Simulation summary

Crystal, Space group, System, Method, Electronic DOS in a window of about ±0.4 eV centered on the Fermi energy [states/eV per atom]
Ti4AlSnC2, P-6m2, "neutral Al vacancy, 32-atom cell", OFR2, 0.529